TaWRu$_2$ (Pmmm, orthorhombic), at 15 GPa by DFT (LDA) → atomic volume 14.2 Å3/atom
Ni4GeSi3 (Pm), +1.2% biaxial strain in the (001) plane by DFT (LDA) → atomic volume 11.9 Å3/atom
InGa$_4$P$_3$As$_2$ (R3m, rhombohedral) by DFT-PBEsol → atomic volume 22.1 Å3/atom
Pb$_2$SbTaO$_6$ (P4/mmm, tetragonal), at 8 GPa by DFT-PBE → atomic volume 13.9 Å3/atom
Al$_3$P$_2$As (P3m1, trigonal), uniaxial [0001] strain of -0.5% by DFT-PBE → atomic volume 21.7 Å3/atom
Eu$_3$FeO (Pm$\bar{3}$m, cubic), biaxially strained by -2% in the (110) plane by PET-OMat-S (machine-learned potential) → atomic volume 25.0 Å3/atom
Mn$_3$Co$_3$Pt$_2$ (P4mm, tetragonal), biaxially strained by -1% in the (001) plane by DFT-PBE (remark: not the ground state) → atomic volume 13.2 Å3/atom
HfZr2TiO8 (C222), -1% uniaxial strain along [100] by MACE-MPA-0 (machine-learned potential) → atomic volume 14.0 Å3/atom
TiNbGa2 (Pmmm) by SevenNet-l3i5 (machine-learned potential) → atomic volume 16.1 Å3/atom
ZnCdW$_2$O$_8$ (P2, monoclinic), uniaxial [100] strain of +0.8% by DFT-r2SCAN → atomic volume 11.9 Å3/atom
Sc$_5$YN$_6$ (C2/m, monoclinic) by DFT-PBE → atomic volume 12.1 Å3/atom
ordered WSe$_{0.5}$Te$_{1.5}$ (P3m1, trigonal), uniaxial [11$\bar{2}$0] strain of +2.4% by rev-vdW-DF2 → atomic volume 24.7 Å3/atom